Simulation summary

* CsNaPtP2 (space group Cmcm): r2SCAN+rVV10 shifted to the HSE06 gap refractive index at long wavelengths 3.11, electronic permittivity 9.68, refractive index at 589 nm 3.79, birefringence at long wavelengths 1.013, birefringence at 589 nm 1.047, onset of direct absorption at 1 per μm 1.16 eV
* NaAg2InCl6 (space group R3): r2SCAN+rVV10 shifted to the HSE06 gap refractive index at long wavelengths 1.85, electronic permittivity 3.41, refractive index at 589 nm 1.88, birefringence at long wavelengths 0.026, birefringence at 589 nm 0.029, Abbe number 31
* Na2CmF6 (space group P-3): r2SCAN shifted to the HSE06 gap refractive index at long wavelengths 1.75, electronic permittivity 3.07, refractive index at 589 nm 2.05, birefringence at long wavelengths 0.006, birefringence at 589 nm 0.055, onset of direct absorption at 1 per μm 2.25 eV
* Li4Ba3Si2N6 (space group C2/m): r2SCAN shifted to the HSE06 gap refractive index at long wavelengths 2.27, electronic permittivity 5.16, refractive index at 589 nm 2.39, birefringence at long wavelengths 0.126, birefringence at 589 nm 0.191, onset of direct absorption at 1 per μm 2.73 eV
* uranyl metaborate (UB2O6) (space group C2/c): r2SCAN+rVV10 shifted to the HSE06 gap refractive index at long wavelengths 1.76, electronic permittivity 3.10, refractive index at 589 nm 1.78, birefringence at long wavelengths 0.102, birefringence at 589 nm 0.099, Abbe number 44
* KBaOsO4 (space group I4mm): r2SCAN shifted to the HSE06 gap refractive index at long wavelengths 2.43, electronic permittivity 5.90, refractive index at 589 nm 2.81, birefringence at long wavelengths 0.323, birefringence at 589 nm 0.720, onset of direct absorption at 1 per μm 2.53 eV
* RbGeIO6 (space group P312): r2SCAN shifted to the HSE06 gap refractive index at long wavelengths 1.72, electronic permittivity 2.95, refractive index at 589 nm 1.74, birefringence at long wavelengths 0.059, birefringence at 589 nm 0.065, Abbe number 44
* (NH4)2PuCl6 (space group Fm-3m): r2SCAN+rVV10 shifted to the HSE06 gap refractive index at long wavelengths 1.73, electronic permittivity 3.01, refractive index at 589 nm 1.77, Abbe number 31, onset of direct absorption at 1 per μm 3.40 eV, computed onset above band gap 0.35 eV